Simulation summary

[PBE+D3(BJ)] Mg3Al2O6 [R3m], N substituting for O (site 1 of 6), 5.56% N: calculated largest Eg near the Fermi energy = 1.976 eV, calculated electronic gap between occupied and empty levels = 0.715 eV
[r2SCANh] orthorhombic ordered Sr2Mg0.5Zn0.5N2 [Cmmm]: calculated largest Eg near the Fermi energy = 1.041 eV, calculated electronic gap between occupied and empty levels = 1.041 eV
[PBE] delta-titanium(II) hydride, (111)-oriented surface, 17.9 Å thick: average DOS within approximately ±0.2 eV of the Fermi level = 0.677 states/eV per atom
[PBEsol] rhombohedral TiWCP [R3m], (11-20)-oriented surface, 6.3 Å thick: work function = 4.32 eV
[PBEsol] ordered Sb2Se0.5S2.5, isolated sheet: average nearest-neighbor distance = 2.508 Å, geometric thickness (center to center of the outermost atoms) = 6.561 Å, unit-cell edge length a = 3.796 Å, lattice parameter b = 13.90 Å, average distance between each S atom and its closest neighbour = 2.499 Å, average distance between each Se atom and its closest neighbour = 2.621 Å
[r²SCAN] orthorhombic TaW2 [Fmmm], (001)-oriented surface, 6.8 Å thick (remark: doubtful: it includes the strain energy of another functional's geometry): surface energy per unit area = 3.62 J/m2
[LDA] orthorhombic Al3AsSb2 [Imm2], (010)-oriented surface, 6.3 Å thick (remark: doubtful: the gap is so narrow that the bands may be crossed or inverted): calculated direct band gap = 0.271 eV
[r²SCAN] η2-AlCu: ΔHf = -0.24 eV atom⁻¹; vs observed: formation enthalpy -9.8 kcal/mol (298 K)
[PBE] chalcopyrite ZnSiAs2 [I-42d]: elastic stiffness coefficient c44 = 55.01 GPa, νH = 0.240, isotropic aggregate VP = 5.221 km/s, shear sound speed (polycrystalline) = 3.052 km/s, Debye temperature (elastic) = 358.3 K; vs observed: Debye temperature 347 K (chalcopyrite, calorimetric, 0 K value, low-temperature specific heat)
[r²SCAN] K2PtCl4 [P4/mmm], neutral Cl vacancy, 28-atom cell: net magnetic moment of the simulation cell (spin only) = 1 μB, highest spin moment of any atom = 0.475 μB
[PBEsol] hexagonal Hf3Rh3SiGe2 [P-6]: theoretical density = 11.83 g cm⁻³, average nearest-neighbor distance = 2.554 Å, unit-cell edge length a = 6.495 Å, c = 3.908 Å, average distance from Ge to its 9 nearest neighbors = 2.655 Å, average distance from Si to its 9 nearest neighbors = 2.629 Å
[PBE] tetragonal ordered W0.5Mo0.5Ge0.5Si1.5 [P4mm], Pb_Ge, 1/4 substitution: unit-cell edge length a = 3.277 Å, c = 8.122 Å, average nearest-neighbor distance at the 10-coordinate dopant site = 2.800 Å, change in cell volume per atom = 3.251 %
[PBE] orthorhombic ordered W0.5Mo0.5C [Imm2], (100)-oriented surface, 8.8 Å thick: average nearest-neighbor distance = 2.132 Å, extent of the slab's atomic coordinates along the surface normal = 7.122 Å, min. internuclear distance = 2.034 Å
[PBEsol] cubic TaNbCoAl [F-43m], Mn_Nb, 1/8 substitution: substitutional energy = -1.59 eV
[LDA] NbSiC2 [P63mc], Ta substituting for Nb, 1 in 8: average DOS within approximately ±0.4 eV of the Fermi level = 0.394 states/eV per atom
[r²SCAN] trigonal ordered W0.5Mo0.5N [P3m1]: average DOS within approximately ±0.2 eV of the Fermi level = 0.584 states/eV per atom